{"formula": "surface-fluorinated monoclinic HfO₂(1̄11) (F coverage: 18.3 atoms/nm²)", "case": "top Hf atom (originally bonded to already come out onto the surface, 6.3 Å from its site, and has 6 F) carrying 4 Cl (the surface has 4 F fewer), rebuilt surface geometry, in-plane cell area 1.31 nm²", "xc": "r2SCAN+rVV10", "remark": "a state may be metastable; includes a rearrangement of the surface; the surface has many rebuilt forms, and lower ones may exist; the surface is metastable, as it has a lower form", "net Bader charge on the Hf atom [e]": 2.56, "total ligand charge from Bader analysis [e]": -2.42, "outward displacement of the Hf atom [Å]": -0.23, "bond length from the Hf atom to its nearest bonded surface atom [Å]": 2.14, "number of bonds still linking the Hf atom to the surface": 2}
{"formula": "amorphous HfF₄ model", "case": "top Hf atom (originally bonded to 6 F) carrying 2 NH3, 1.39 nm² supercell", "xc": "r2SCAN+rVV10", "remark": "one site of one small amorphous model", "net Bader charge on the Hf atom [e]": 2.84, "total ligand charge from Bader analysis [e]": 0.29, "outward displacement of the Hf atom [Å]": -0.05, "bond length from the Hf atom to its nearest bonded surface atom [Å]": 2.05, "number of bonds still linking the Hf atom to the surface": 4}
{"formula": "hafnium atom replacing tungsten next to a missing selenium atom in a free-standing 2H-WSe₂ monolayer", "xc": "hybrid DFT (HSE06)", "remark": "such sites, shapes and spins missed their lab check", "atomic charge of Hf by Bader partitioning, total charge -1 [e]": 1.78, "total spin moment, charge state -2 [μB]": 0.0, "d(Hf–Se) to the nearest neighbour at q = -2 [Å]": 2.62, "atomic charge of Hf by Bader partitioning, total charge -2 [e]": 1.78}
{"formula": "chlorine-terminated m-HfO₂(1̄11) with a Cl surface density of 9.2 nm⁻²", "case": "top Hf atom (originally bonded to 4 O and 3 Cl) carrying 4 C2H5 (the surface has 4 Cl fewer), 1.31 nm² supercell", "xc": "r2SCAN+rVV10", "remark": "includes the strain of a crowded layer", "net Bader charge on the Hf atom [e]": 2.31, "total ligand charge from Bader analysis [e]": -2.18, "outward displacement of the Hf atom [Å]": 2.74, "bond length from the Hf atom to its nearest bonded surface atom [Å]": 2.19, "number of bonds still linking the Hf atom to the surface": 2}
{"formula": "amorphous HfOF2", "case": "top Hf atom (originally bonded to 6 F) carrying 4 CH3 (the surface has 4 F fewer), 1.39 nm² cell", "xc": "r2SCAN+rVV10", "remark": "one site of one small amorphous model", "net Bader charge on the Hf atom [e]": 2.44, "total ligand charge from Bader analysis [e]": -2.14, "outward displacement of the Hf atom [Å]": -0.02, "bond length from the Hf atom to its nearest bonded surface atom [Å]": 2.10, "number of bonds still linking the Hf atom to the surface": 2}
{"formula": "(100) surface of HfF₄", "case": "top Hf atom (originally bonded to 6 F) carrying 1 H (the surface has 1 F fewer), 1.52 nm² supercell", "xc": "r2SCAN+rVV10", "net Bader charge on the Hf atom [e]": 2.85, "outward displacement of the Hf atom [Å]": -0.08, "bond length from the Hf atom to its nearest bonded surface atom [Å]": 2.00, "number of bonds still linking the Hf atom to the surface": 4}
{"formula": "rhombohedral BaTiO3", "sg": "R3m", "case": "Hf on Ti's site", "xc": "DFT (r2SCAN)", "Bader charge of the Hf atom in charge state 0 [e]": 2.65}
{"formula": "2H-MoSe2", "sg": "P63/mmc", "case": "Hf on Mo's site", "xc": "r2SCAN+rVV10", "Bader charge of the Hf atom in charge state -1 [e]": 1.82, "Bader charge of the Hf atom in charge state -2 [e]": 1.79}
{"formula": "YAl3N4", "sg": "Cm", "case": "Hf on Al's site, an ordered alloy, on the 2a site with 4 N neighbours at a mean 1.95 Å", "xc": "DFT (r2SCAN)", "Bader charge of the Hf atom in charge state +1 [e]": 2.33}
{"formula": "hexagonal La₂O₃", "case": "Hf_La defect", "xc": "DFT (r2SCAN)", "remark": "this charge state isn't settled", "Bader charge of the Hf atom in charge state +1 [e]": 2.68, "Bader charge of the Hf atom in charge state -1 [e]": 1.82}
{"formula": "MgAl2O4 spinel", "sg": "Fd-3m", "case": "Hf on Mg's site", "xc": "DFT (r2SCAN)", "Bader charge of the Hf atom in charge state +2 [e]": 2.63, "Bader charge of the Hf atom in charge state +1 [e]": 2.14, "Bader charge of the Hf atom in charge state 0 [e]": 1.61}